Simulation summary

We ran r²SCAN on ErCoGe (Pnma) and found that its maximum ρλ over the transport axes is 56.1 ×10⁻¹⁶ Ω m². When FeMn₂ (No. 15) is calculated with r²SCAN, the ΔH_f is 0.13 eV/atom. We ran r²SCAN on NbAgLi₂S₄ (No. 31) and found that its mean Bader charge on lithium atoms is 0.89 e, its mean Bader charge on silver atoms is 0.48 e, its mean Bader charge on niobium atoms is 1.97 e and its mean Bader charge on sulfur atoms is -1.06 e. When CuPdBa₃ (No. 11) is calculated with r²SCAN, the magnitude of the Cu quadrupole coupling constant is 23.3 MHz and the highest Cu NQR frequency is 13.0 MHz. We ran r2SCAN+rVV10 on GdNaBr₄ (No. 2) and found that its Gd magnetic moment is 6.97 μB. We ran r²SCAN on Al₁₀NiLa₂ (No. 139) and found that its mean La Bader volume is 23.4 Å3, its mean Ni Bader volume is 27.2 Å3 and its mean Al Bader volume is 17.5 Å3. We ran r²SCAN on Ti₃HfN₂ (No. 164) and found that its magnitude of the Ti quadrupole coupling constant is 5.09 MHz and its highest Ti NQR frequency is 1.05 MHz. We ran r2SCAN+U on CuAsTeO₆ (No. 163) and found that its imaginary dielectric function ε_2 (interband only) at 0.5 eV is 0.45, its imaginary dielectric function ε_2 (interband only) at 0.75 eV is 0.95, its imaginary dielectric function ε_2 (interband only) at 1 eV is 1.3, its imaginary dielectric function ε_2 (interband only) at 1.25 eV is 1.8, its imaginary dielectric function ε_2 (interband only) at 1.5 eV is 1.6 and its imaginary dielectric function ε_2 (interband only) at 2 eV is 2.1. We ran r²SCAN on GaInRh₂Fe₂Ti₂ (No. 115) and found that its dip position in the reflection spectrum is 590 nm and its reflectivity at the bottom of the spectral dip is 47 %. When In₃BiBr₆ (No. 14) is calculated with r2SCAN+rVV10, the electric field gradient V_zz at Bi is -7.45 ×10²¹ V/m², the η of the EFG at Bi is 0.10, the magnitude of the Bi quadrupole coupling constant is 76.0 MHz and the highest Bi NQR frequency is 12.7 MHz. We ran r2SCAN+rVV10 on PaAuFrTe₃ (No. 63) and found that its maximum spin moment within an atomic sphere is 1.08 μB. When Fe3Pt (Pmmm) is calculated with r²SCAN, the density of states at the Fermi level is 0.54 per eV per atom. When Al₃GaAg₃ (No. 176) is calculated with r²SCAN, the electric field gradient V_zz at Ag is 1.67 ×10²¹ V/m², the η of the EFG at Ag is 0.34, the electric field gradient V_zz at Ga is 3.23 ×10²¹ V/m², the η of the EFG at Ga is 0.00, the magnitude of the Ga quadrupole coupling constant is 13.4 MHz and the highest Ga NQR frequency is 6.68 MHz. We ran r2SCAN+rVV10 on PuLiRbBr₅ (No. 15) and found that its energy separation to the next valence band of the same spin is 0.00 eV and its absolute VBM↑–VBM↓ separation is 1.74 eV. We ran r²SCAN on sillenite-type AlBi₁₂O₂₀ and found that its imaginary dielectric function ε_2 (interband only) at 0.5 eV is 1.5, its imaginary dielectric function ε_2 (interband only) at 0.75 eV is 0.72, its imaginary dielectric function ε_2 (interband only) at 1 eV is 0.19, its imaginary dielectric function ε_2 (interband only) at 1.25 eV is 0.74, its imaginary dielectric function ε_2 (interband only) at 1.5 eV is 0.94 and its imaginary dielectric function ε_2 (interband only) at 2 eV is 0.33. We ran r²SCAN on Zn₆Ag₂Mg (No. 71) and found that its real permittivity ε′ at 633 nm is -15 and its optical dielectric constant (imaginary part, 633 nm) is 20. When Au₆TiHf (No. 12) is calculated with r²SCAN, the mean Hf Bader volume is 12.7 Å3, the mean Ti Bader volume is 10.4 Å3 and the mean Au Bader volume is 19.5 Å3. When MnBi₆Se₁₀ (No. 166) is calculated with r2SCAN+rVV10, the absolute difference between majority- and minority-spin VBM energies is 0.02 eV and the E_CBM(opposite spin) − E_CBM is 0.01 eV. We ran r²SCAN on Ir₂YB₂ (No. 70) and found that its R(450 nm) is 42 %, its R(550 nm) is 37 %, its R(633 nm) is 34 % and its R(650 nm) is 34 %. We ran r²SCAN on Pd₂La₅Ge₅ (No. 12) and found that its ΔH_f is -0.91 eV/atom. We ran r²SCAN on Ga₂Rh₂Mg (No. 127) and found that its electric field gradient V_zz at Mg is 0.90 ×10²¹ V/m², its η of the EFG at Mg is 0.00, its magnitude of the Mg quadrupole coupling constant is 4.34 MHz, its highest Mg NQR frequency is 1.30 MHz, its electric field gradient V_zz at Rh is -6.28 ×10²¹ V/m² and its η of the EFG at Rh is 0.22. When KBr₂Cl₄ (No. 122) is calculated with r2SCAN+rVV10, the V/N is 30.1 Å3/atom. When RhLiRb₂F₆ (No. 225) is calculated with HSE, the computed minimum direct band gap is 4.39 eV and the computed band gap in the presence of spin-orbit coupling is 4.29 eV. We ran r²SCAN on HfCo₂Ge (No. 225) (remark: metallic, and in good metals electrons carry most of the heat) and found that its ratio of bulk to shear moduli (K/G) is 2.33, its longitudinal speed of sound is 5.12 km s⁻¹, its v_t is 2.67 km s⁻¹, its average acoustic velocity is 2.99 km s⁻¹, its Θ_D is 374 K and its theoretical minimum κ_L is 1.0 W/(m K). We ran r2SCAN+rVV10 on K3PrY2Te6 (C2/m) (remark: 4f levels left out) and found that its ΔE_hull is 3 meV atom⁻¹, its D_calc is 4.65 g/cm³ and its spin-orbit-corrected formation energy per atom is -1.653 eV/atom. When Ba2MgAs2 (Cmc21) is calculated with r2SCAN+SOC, the band gap E_g including spin-orbit coupling (r2SCAN) is 1.16 eV. We ran r²SCAN on alpha-NaFeO2-type HfSrN₂ and found that its shear modulus is 123 GPa, its Young's modulus E is 297 GPa, its Poisson's ratio is 0.20, its D_calc is 8.56 g/cm³, its inverse volume compressibility is 168 GPa and its Ranganathan–Ostoja-Starzewski anisotropy index is 0.10. We ran r²SCAN on AlCuTi₄C₂ (No. 187) and found that its Cu magnetic moment is 0.07 μB. When YSc2Ru3 (P4/mmm) is calculated with r²SCAN, the shortest Sc–Ru distance is 2.78 Å and the shortest Y–Ru distance is 2.90 Å. When CeLi₂KCl₆ (No. 146) is calculated with r2SCAN+U, the net spin moment is 0.10 Bohr magnetons per atom. When Ca₂Si₃ (No. 63) is calculated with r²SCAN, the ΔH_f is -0.46 eV/atom. When BiIn₂ (No. 139) is calculated with r2SCAN+rVV10, the CIE 1976 lightness is 90, the a* (CIELAB colour) is 0.00, the b* (CIELAB color) is 1 and the CIE 1976 a,b chroma is 1.